Computed values

ωB97M-V/SMD//B3LYP-D4 run on reaction of the HF₂⁻ anion with Ti(OH)₃–OTi(OH)₃ (model compound for TiO₂) that cleaves the Ti–O linkage in water, microsolvated by 4 extra waters, 1 mol/L etchant, metal binds the entering ligand first (remark: this method missed its lab check; the metal has fewer neighbors than in many solids, so may react far more easily than its film; the metal may hold too few waters; ωB97M-V's barriers on metals are below measured ones; forms with a further bridge, which can be much lower, were left out) finished: ΔE‡_elec(gas) contribution to ΔG‡ (25 °C) = 164.9 kJ mol⁻¹, continuum solvation contribution to the Gibbs energy of activation at 25 °C = -124.9 kJ mol⁻¹, zero-point correction to the Gibbs free energy barrier at 25 °C = -3.2 kJ mol⁻¹, ΔH‡_thermal (25 °C, excl. ZPE) = -3.1 kJ mol⁻¹, -TΔS term in the Gibbs free energy barrier at 25 °C = 7.3 kJ mol⁻¹
r2SCAN with half a core hole run on amorphous InGaZnO4 of low density (5.24 g/cm³), O atom (neighbours Zn at 1.87 Å (which has 3 O), Zn at 1.92 Å (4 O), Zn at 1.92 Å (4 O)), defect-free, quenched sample 8, 1 eV broadening, energy scale calibrated to ZnO's measured peak (remark: not checked against measurements; a learned potential made the glass) finished: O K-edge σ_abs at peak 1 of 3 = 1.08 Mb, O K-edge XAS peak cross-section (peak 2 of 3) = 0.76 Mb, oxygen K-edge X-ray absorption cross section at peak 3 of 3 = 0.46 Mb